Computed values

Within RPBE-D3//r2SCAN+rVV10, adsorbed PCl3 on alpha-quartz SiO2(0001), 9.7 geminal SiOH/nm² (not dissociated, surface concentration 0.70E14 cm-2) (remark: the same calculation in r2SCAN+rVV10 missed its lab check) is found to have an adsorption energy, negative when adsorption is favourable of -0.29 eV.

Within HSE06-D3//r2SCAN+rVV10, atomic H adsorbed on Si(111), with one H on each top Si atom (surface concentration 0.87E14 cm-2) (remark: not checked against measurements; at best metastable, as a reacted form is lower in r2SCAN+rVV10; a bond of the surface opens) is found to have an adsorption energy, negative when adsorption is favourable of -0.75 eV and an energy of adsorption from half an isolated H2 molecule of 1.51 eV.

Within r2SCAN+rVV10, SiHCl3 on an amorphous Al2O3 film surface with [OH] = 7.2 nm⁻² (not dissociated, surface concentration 0.90E14 cm-2) (remark: not checked against measurements; one small patch, and a learned potential made the glass; the surface is metastable, as it has a lower form; at best metastable, as a reacted form is lower in r2SCAN+rVV10; a bond of the surface opens) is found to have an adsorption energy, negative when adsorption is favourable of -1.03 eV.

pyridine adsorbed on fluorinated monoclinic HfO2(001), with 7.6 bridging F per nm² (not dissociated, surface concentration 0.95E14 cm-2) was studied in HSE06-D3//r2SCAN+rVV10 (remark: not checked against measurements; one of several forms of this termination; the surface is metastable, as it has a lower form), where its adsorption energy, negative when adsorption is favourable equals -1.60 eV.